[HSE06@PBE] HgTeWO6 [P-421m], (100) surface, 5.3 Å film: EA = 3.86 eV